C on Si's site near the interface of SiO2 on the polar faces of 4H-SiC, 5.8 Å into the 4H-SiC from interface 1, the Si face, (0001), of 4H-SiC against SiO2, at a site bonded to 4 C
functional: HSE06
remark: one site in one model; one charge is only metastable; this method missed its lab check; includes rebonding
vertical transition level for charge +1 to 0 above the VBM of 4H-SiC: 1.35 eV
lattice relaxation energy following the vertical +1 → 0 transition: 1.54 eV
ΔQ (+1/0): 3.1 amu^½ Å